Simulation summary

PbNd3MgSb3O14 in R-3m, temperature: 300 / Boltzmann equation in PET-OMat, on a structure that the potential relaxed and DFT didn't / direction-averaged lattice thermal conductivity at 300 K from the phonon BTE with a machine-learning interatomic potential: 2.01 W/m·K / largest eigenvalue of the κl tensor at 300 K (MLIP + BTE): 2.06 W/m·K / lattice contribution to the thermal conductivity at 300 K, minimized over direction (Boltzmann equation, ML interatomic potential): 1.92 W/m·K / max/min LTC anisotropy at 300 K (MLIP-BTE): 1.07 / isotopically pure mean κL at 300 K (MLIP, BTE): 2.02 W/m·K / mean ratio of phonon linewidth to phonon frequency at 300 K from the Boltzmann equation with MLIP force constants: 3.70 %
orthorhombic germanium selenide, wavelength: 580, thickness: 500, diameter: 5, bias: 0, gap: HSE06, bands: semilocal / HSE06, with r2SCAN's spin-orbit correction / computed photodiode band gap: 1.41 eV
Na2Tl12TiNb6O24 in C2/m / r2SCAN with independent particles and HSE06's gap, at 589 nm / birefringence at 589 nm (if below the direct band gap): 0.079 / real part of the refractive index at 589 nm (provided the direct gap exceeds the photon energy): 2.17
Sr2AgN in Cmcm / DFT-r2SCAN / atomic volume: 24 Å3/atom
HgGaSi5As3 in P1 / r2SCAN+rVV10 / D_calc: 4.82 g/cc / cohesive energy of the solid: 3.72 eV per atom
NdY2Ta3O12 in C2/c / r2SCAN, of the electrons alone, at long wavelengths / Δn: 0.112 / index of refraction: 2.070
Ca3Hf2Ge2Mo3O20 in C2/c / DFT-HSE06 / net spin moment: 0.0 μB/atom
Nd3HgHf3SbO14 in P3121 / DFT-r2SCAN (remark: 4f moments left out) / net spin moment: 0.0 μB/atom